DFT results

Q: What does r2SCAN give for rhombohedral BaMg₄AuZn₂ (R-3m)?
A: The nearest neighbours (Mg–Au) is 2.62 Å, the nearest neighbours (Mg–Zn) is 2.70 Å and the nearest neighbours (Ba–Mg) is 3.67 Å.

Task: estimate the r2SCAN result for tetragonal CaMgAgGa₂ (I-4m2).
Answer: electrons per atom (filled shells, Ag 4d) 9.8, band centre from the Fermi level (filled shells, Ag 4d) -5.08 eV, electrons per atom (filled shells, Ga 4s) 1.4, band centre from the Fermi level (filled shells, Ga 4s) -6.42 eV, electrons per atom (filled shells, Ga 4p) 3.0 and band centre from the Fermi level (filled shells, Ga 4p) -2.15 eV